{"compound": "cobalt disilicide (CoSi2)", "space_group": "Fm-3m", "system": "substitutional titanium impurity at the cobalt site, rich conditions defined by equilibrium with the elemental solids or by vacancy formation energies falling to zero, other intermetallic or compound phases disregarded", "method": "PBEsol on r2SCAN geometries", "remark": "not checked against measurements", "heat of solution of bulk titanium at the Co-rich limit [eV]": 2.38, "heat of solution of bulk titanium at the Si-rich limit [eV]": 0.65}
{"compound": "Si32C16O48H32 model of organosilicate glass (SiCOH) in which one bridge in four is CH2", "system": "one Ne atom, at the minimum-energy site of one simulation cell, centre 2.33 Å from the closest atom of the guest-free glass, closest contact Ne···H = 2.45 Å", "method": "PBE0-D3(BJ) on r2SCAN+rVV10 geometries", "remark": "not checked against measurements; the glass is a bond-switching model", "ΔE_sol (free gas → dissolved state, negative if exothermic) [eV]": -0.04}
{"compound": "scandium trialuminide (Al3Sc)", "space_group": "Pm-3m", "system": "substitutional iron impurity at the aluminum site, rich conditions defined by equilibrium with the elemental solids or by vacancy formation energies falling to zero, other intermetallic or compound phases disregarded", "method": "PBEsol on r2SCAN geometries", "remark": "not checked against measurements", "heat of solution of bulk iron at the Al-rich limit [eV]": 0.47, "heat of solution of bulk iron at the Sc-rich limit [eV]": -0.16}
{"compound": "extra Cu atom in OSG (SiCOH) with a CH3:Si ratio of 1:3", "system": "q = +2, EF = Eg/2 above the VBM, average of the lowest-energy sites of all cells", "method": "DFT (r2SCAN)", "remark": "not checked against measurements; the glass is a bond-switching model", "E_sol (ref. bulk Cu) [eV]": 5.47, "solution energy referenced to the isolated Cu atom [eV]": 1.57}
{"compound": "tantalum nitride (TaN)", "space_group": "P-6m2", "system": "F trapped at a vacancy of N, F coordination: 6 Ta + 8 N, vacancy E_f included, F ref.: HF with H2 evolved, N ref.: pure element", "method": "r2SCAN+rVV10 on rescaled r2SCAN geometries", "remark": "not checked against measurements", "E_sol (no ZPE) [eV]": 5.61, "energy of solution corrected for zero-point vibrations using r2SCAN frequencies [eV]": 5.55}
{"compound": "isolated Sn atom dissolved in a-SiOₓ of composition x = 1.5", "system": "q = +1, EF = Eg/2 above the VBM, average of the lowest-energy sites of all cells", "method": "HSE06 on r2SCAN geometries", "remark": "not checked against measurements; the glass is a bond-switching model", "solution energy referenced to the isolated Sn atom [eV]": -0.20}
{"compound": "amorphous hydrogenated silicon carbide (a-SiC:H) containing 42 at.% hydrogen (Si40C44H60 model)", "system": "one NO molecule, at the minimum-energy site of one simulation cell, centre 2.46 Å from the closest atom of the guest-free glass, closest contact O···H = 2.46 Å", "method": "r2SCAN on r2SCAN+rVV10 geometries", "remark": "not checked against measurements; the glass is a bond-switching model; the search can miss sites where the gas takes an electron or reacts", "ΔE_sol (free gas → dissolved state, negative if exothermic) [eV]": -0.07}
{"compound": "an extra Ca atom in amorphous SiO2", "system": "charge +2, Fermi level at mid-gap, mean over cells' lowest sites", "method": "DFT (r2SCAN)", "remark": "not checked against measurements; a learned potential made the glass", "E_sol (ref. bulk Ca) [eV]": -1.94, "solution energy referenced to the isolated Ca atom [eV]": -4.04}
{"compound": "amorphous Ta50Si20N30 with one added B atom", "system": "atom relaxed after insertion at the largest voids, unweighted mean over sites", "method": "PBEsol on r2SCAN geometries", "remark": "not checked against measurements; a learned potential made the glass; the glass settled further at some sites", "E_sol (ref. bulk B) [eV]": 0.29}
{"compound": "an extra Ga atom in amorphous Al2O3", "system": "charge +3, Fermi level at mid-gap, mean over cells' lowest sites", "method": "r2SCAN+rVV10 on r2SCAN geometries", "remark": "not checked against measurements; a learned potential made the glass", "E_sol (ref. bulk Ga) [eV]": 1.36, "solution energy referenced to the isolated Ga atom [eV]": -1.67}
{"compound": "NiAl", "space_group": "Pm-3m", "system": "interstitial B, most stable site, B next to 2 Ni and 4 Al, B taken from α-rhombohedral B", "method": "RPBE on rescaled r2SCAN geometries", "remark": "not checked against measurements", "E_sol (no ZPE) [eV]": 2.61}
{"compound": "amorphous SiO2 with one added Ni atom", "system": "q = -1, EF = Eg/2 above the VBM, average of the lowest-energy sites of all cells", "method": "HSE06 on r2SCAN geometries", "remark": "not checked against measurements; a learned potential made the glass", "solution energy referenced to the isolated Ni atom [eV]": 0.95}
{"compound": "Si3N4 in non-crystalline form", "system": "one He atom, at the minimum-energy site of one simulation cell, centre 2.7 Å from the closest atom of the guest-free glass, closest contact He···N = 2.72 Å", "method": "r2SCAN+rVV10", "remark": "not checked against measurements; a learned potential made the glass", "ΔE_sol (free gas → dissolved state, negative if exothermic) [eV]": 0.08, "zero-point energy correction to the solution energy [eV]": 0.04}
{"compound": "densified form of amorphous SiO2", "system": "one Kr atom, at the minimum-energy site of one simulation cell, centre 2.77 Å from the closest atom of the guest-free glass, closest contact Kr···O = 2.93 Å", "method": "rev-vdW-DF2 on r2SCAN+rVV10 geometries", "remark": "not checked against measurements; the glass is a bond-switching model", "ΔE_sol (free gas → dissolved state, negative if exothermic) [eV]": 0.35}
{"compound": "additional Rh atom in F-doped silica glass (SiOF) with 7% F", "system": "q = +3, EF = Eg/2 above the VBM, average of the lowest-energy sites of all cells", "method": "DD-PBE0 on r2SCAN geometries", "remark": "not checked against measurements; the glass is a bond-switching model", "solution energy referenced to the isolated Rh atom [eV]": 5.61}
{"compound": "copper dialuminide (CuAl2)", "space_group": "I4/mcm", "system": "H trapped at a vacancy of Al, H coordinated by 2 Al, vacancy formation energy included, H referenced to gas-phase H2 and removed Al to elemental Al", "method": "DFT (r2SCAN)", "remark": "not checked against measurements", "E_sol (no ZPE) [eV]": 1.48, "E_sol (with ZPE) [eV]": 1.53}